Simulation summary

At the ωB97X-D3(BJ) (ωB97X-V for some structures) level, the gas-phase oxidative-addition pathway from W(CO)5 + Si2H6 to W(SiH3)2(CO)5 shows a ΔS‡(298 K, 1 bar) relative to separated reactants on the singlet surface of -156.8 J/(mol K) and a zero-point energy correction to the activation enthalpy from separated reactants (singlet pathway) of 4.1 kJ/mol. According to HSE, an interstitial fluorine atom (F_i) in dicopper oxide [Pn-3m] (remark: a lower state may be missing; a further charge may be stable; this method missed its lab check) has a max. stable charge state q of 0.00 e and a q_min (lowest stable charge state) of -1 e. At the r²SCAN level, Ga substituting for In at the (110) antiphase boundary in indium(III) arsenide [F-43m] (with an in-plane translation away from the ideal structure, q = 0) shows a QTAIM charge of Ga in the site adjacent to the fault plane of 0.51 e, a distance between gallium and its closest atom, for Ga on the site nearest the fault plane of 2.49 angstrom, a gallium Bader net charge away from the fault (bulk-like site) of 0.77 e, a distance between Ga and its closest neighboring atom, far from the fault of 2.497 angstrom and a ΔV_rel at a site remote from the fault plane of -12.7 Å3. At the transition-state theory on r2SCAN+rVV10 level, the reaction O-H* + HfI4 → O-HfI3* + HI at a full inhibitor layer of trimethoxy(propyl)silane (bound by Si(nPr)(OMe)3 + H* → SiC5H13O2* + CH4O; 2.8 per nm²), less one molecule per cell, on amorphous SiO2 film surface with an areal OH density of 4.1/nm² (1.45 nm² supercell, gas pressure 10 Pa) (remark: not checked against measurements; one patch of a glass that a learned potential made; the slab has a lower form; with estimated vibrations) shows an Arrhenius activation energy of the reaction from the adsorbed state at 250 °C of 0.67 eV, a base-10 logarithm of the Arrhenius A factor for reaction from the adsorbed precursor state in s⁻¹ at 250 °C of 13.1, a log10 of the forward rate constant from the adsorbed state (s⁻¹) at 250 °C of 6.6, a log10 of the backward rate constant (s⁻¹) at 250 °C of 9.0 and a log10 of the reactive sticking coefficient at 250 °C of 0.0. At the transition-state theory on r2SCAN+rVV10 level, tricarbonyl(trimethylenemethane)ruthenium adsorbed on amorphous HfO2 with 6.7 OH per nm² (1.19 nm² cell, gas at 10 Pa) (remark: not checked against measurements; one patch of a glass that a learned potential made) shows a log10 of the fractional coverage of physisorbed or chemisorbed intact molecules in equilibrium with the gas at 250 °C, not counting reactions of -5.6. At the rev-vdW-DF2 level, the elementary step AlHCl* + * → AlH* + Cl* on Ir(111) (remark: the barrier may be far too high, as the path may not begin at the reactant's lowest pose) shows a stretched Al-Cl bond length in the TS geometry (bond breaking) of 3.71 angstrom, a magnitude of the TS imaginary frequency with the slab atoms held fixed of 49 1/cm, a q_Bader(ads) at the TS of 0.96 e and a ZPE correction to E_a,fwd of -0.04 eV. At the r2SCAN+rVV10 with HSE06 band edges level, Ba on Ge's site in α-GeTe [R3m] (in the growth that favours it most, with chemical potentials relative to the elements of -4.39 eV for Ba and 0 eV for Ge) (remark: the defect may not keep this charge in a larger cell; not checked against measurements) shows a formation energy E_f of the defect with charge -2 for a Fermi level at the top of the valence band of 3.48 eV, a formation energy E_f of the defect with charge -3 for a Fermi level at the top of the valence band of 4.36 eV and a formation energy E_f of the defect with charge -4 for a Fermi level at the top of the valence band of 5.24 eV. At the ωB97X-D3(BJ) level, the bimolecular gas-phase abstraction step SiH3 + AlCl3 → SiH3Cl + AlCl2 shows a distance between the Al and Cl atoms of the reacting bond in the first reactant of 2.07 angstrom, a Mayer bond index for the Al-Cl bond that reacts in the first reactant of 1.27 and a Hirshfeld charge of Al in the first reactant of 0.54 e. According to LAK, SrAuCd [Pnma] (r2SCAN-relaxed structure, b < a < c) has an a-axis ρ₀λ figure of merit in the constant-mean-free-path approximation of 22.0 ×10⁻¹⁶ Ω m², a (ρ₀λ)_b, constant mean free path of 14.8 ×10⁻¹⁶ Ω m², a resistivity–mean free path product for transport along c, constant-λ approximation of 22.4 ×10⁻¹⁶ Ω m² and a ρλ product (constant mean free path, from the direction-averaged conductivity) of 19.0 ×10⁻¹⁶ Ω m². According to r²SCAN, the intrinsic stacking fault on (111) in ZnSe [F-43m] (under 2% compressive biaxial strain in the plane) has an expansion normal to the fault plane of 0.018 angstrom and an electron potential-energy step across the fault, towards the cation face of -0.001 eV. At the r²SCAN level, oxygen interstitial (O_i) in low-density amorphous InGaZnO4, density 5.53 g/cc (peroxide dumbbell when relaxed at charge 0, O–In bonds of 2.29/2.29 Å at one end and 2.12/2.22/2.31 Å at the other) (remark: a learned potential made the glass; not checked against measurements, and a related check on crystals missed; a single hole may be bound too weakly; one site in one model) shows an effective electron–electron correlation energy U of -0.12 eV. According to B3LYP-D4/C-PCM, the second transition state (TS2) for breaking the Si-N bond of the Si3N4 model cluster Si(OH)3-NHSiF3 with HF2⁻(aq) (3 further explicit waters, etchant at 1 mol/L, associative path; at this point: 2 H transfers) has a length of the Si–N bond to the leaving group of 1.745 angstrom and a magnitude of the unstable-mode frequency of 324 1/cm. According to HSE06+rVV10 on r2SCAN+rVV10 geometries, lone calcium atom on a free-standing one-layer GaSe membrane with one missing Se atom in the top face (remark: the same calculation in r2SCAN+rVV10 missed its lab check) has an energy at the penetration transition state, referenced to the free atom of -1.60 eV and a ΔE_TS for passing through the sheet (ref. adatom on pristine sheet) of -0.11 eV. According to r2SCAN molecular dynamics, the recoil ejection of SiH2 from the surface of Si(111), with one H on each top Si atom, then modified (added H: 3.5 per nm²) (SiH2 group with 2 Si–Si bonds to the solid and its Si at 0.94 Å below the outermost atom, launched as a whole along the outward normal, 1.15 nm² surface cell, T = 0 K) (remark: this method missed its lab check on differences between elements' cohesive energies; the threshold for a recoil of one of its atoms alone could be quite different) has an E_th for recoil ejection of 6.34 eV and a threshold recoil energy normalized to the frozen-atom removal energy of 1.28. At the ωB97M-V//ωB97X-D3(BJ) level, the gas-phase release of a singly charged fluorine cation from MgF(NH2)⁺ to form Mg(NH2) (remark: not checked against measurements) shows a 0 K dissociation energy of 14.56 eV. According to optB88-vdW//rev-vdW-DF2, the elementary step CH3O* + * → CH3* + O* on Ru(0001) (remark: the same calculation in rev-vdW-DF2 missed its lab check) has an activation energy from the adsorbed reactant of 1.27 eV. According to HSE06 ΔSCF on r2SCAN geometries, an O atom (neighbours Ga at 1.84 Å (which has 4 O), Zn at 1.94 Å (5 O), Zn at 2.31 Å (5 O), In at 2.34 Å (6 O)) in amorphous oxide with a metal composition of In:Ga:Zn = 1:3:6 (sample 1, generated by quenching, no defect introduced) (remark: not checked against measurements; a learned potential made the glass) has an O 1s core-level shift (CLS) from the mean O binding energy in the pristine film of -0.06 eV. According to r²SCAN, [001](110) slip in nickel monoaluminide [Pm-3m] (remark: not checked against measurements) has an unstable stacking energy, atoms relaxed laterally as well as along the fault normal of 804 mJ/m² and a u_max/u_slip on the γ-line, relaxed both normal to the plane and sideways of 0.3. At the ωB97X-D3(BJ) level, the product complex of the gas-phase protolysis Ni(CH2CHCH2)Cp + HI → Ni(CH2CHCH2)I + CpH (singlet) shows a H–C separation for the bond created by the reaction of 1.10 angstrom and a hydrogen-carbon bond order from Mayer analysis for the bond that the reaction forms of 0.91. At the rev-vdW-DF2//r2SCAN+rVV10 level, the reaction [C5H7O2]* + Mo(NMe2)4 → NMe2* + [C5H7O2]Mo(NMe2)3* (Mo(NMe2)4 = tetrakis(dimethylamido)molybdenum) at a full inhibitor layer of acetylacetone (enol) (bound by Hacac → C5H7O2* + ½ H2; 2.7 per nm²), less one molecule per cell, on bare W(110) (1.48 nm² cell) (remark: not checked against measurements) shows a ΔE_r for forming the adsorbed products from the non-interacting reactants of -0.34 eV. At the HSE06 on r2SCAN geometries level, a Zn atom (bonded to 5 O; 3.45 Å from the defect) at interstitial H (charge -1; as H on metal; nearest metals In at 1.8 Å, Ga at 2.2 Å, Zn at 2.3 Å, In at 3.1 Å and In at 3.3 Å) in amorphous oxide with a metal composition of In:Ga:Zn = 3:1:2 (remark: such values missed their lab check; a learned potential made the glass; usually not the lowest form at this charge) shows a ⁶⁷Zn NQCC (C_Q) of -20.1 MHz. According to LAK on r2SCAN geometries, an O atom (bonded to 2 In and 2 Ga at 1.90 to 2.28 Å) in amorphous oxide with a metal composition of In:Ga:Zn = 2:2:1 (sample 6, generated by quenching, no defect introduced) (remark: such values missed their lab check; a learned potential made the glass) has a ¹⁷O QCC (C_Q) of 2.79 MHz. At the r2SCAN+rVV10 on r2SCAN geometries level, an extra Ir atom in amorphous HfO2 (mean over cells' lowest sites) (remark: not checked against measurements; a learned potential made the glass) shows a (+3/+1) transition level above the valence band of 1.62 eV and a (+1/-1) transition level above the valence band of 2.81 eV. At the transition-state theory on rev-vdW-DF2//r2SCAN+rVV10 (no better than guessing on published processes) level, the initial uptake of (benzene)(1,3-cyclohexadiene)ruthenium with no inhibitor on clean TiN(100) vs. amorphous Si3N4 (4.3 NH2/nm², 4.3 NH/nm²) (10 Pa precursor partial pressure) (remark: this method missed its lab check on sticking probabilities; first steps on ideal surfaces, not a film's selectivity; one patch of a glass that a learned potential made; the limits are for a further step that takes 1 s or no time; the slab has a lower form; this approach missed its lab check on selectivity; uptake on Si3N4 may be too low; uptake on TiN(100) may be too high) shows a lower-bound log₁₀ uptake-rate ratio, TiN(100)/Si3N4, at 150 °C of 16.0, a lower-bound log₁₀ uptake-rate ratio, TiN(100)/Si3N4, at 250 °C of 13.8, a lower-bound log₁₀ uptake-rate ratio, TiN(100)/Si3N4, at 350 °C of 12.1, a log10 of the TiN(100)/Si3N4 uptake rate ratio, upper limit, at 150 °C of 21.7, a log10 of the TiN(100)/Si3N4 uptake rate ratio, upper limit, at 250 °C of 21.2 and a log10 of the TiN(100)/Si3N4 uptake rate ratio, upper limit, at 350 °C of 19.5.